First-principles data

We ran r2SCAN+SOC on the (11-20) surface of Cs2KI3 (P-3m1) (10.5 Å film) (remark: doubtful: it includes the strain energy of another functional's geometry) and found that its surface energy per unit area is 0.16 J/m².
We ran PET-OMAD-S (machine-learned potential) on a (10-10)-oriented Ga<sub>3</sub>Ir<sub>2</sub>Mg<sub>3</sub>Rh surface (P-62m) (thickness t = 18.8 Å) and found that its surface energy per unit area is 1.61 J/m².
We ran PBEsol+SOC on As<sub>2</sub>BaNa<sub>4</sub> (R-3m) and found that its computed lowest direct band-gap energy E<sub>dir</sub> is 0.444 eV.
When a (1 1 0)-oriented Mo<sub>2</sub>NbTa<sub>3</sub> surface (P4/mmm) (thickness t = 6.8 Å) is calculated with vdW-DF-cx (remark: doubtful: it includes the strain energy of another functional's geometry), the surface energy per unit area is 3.13 J/m².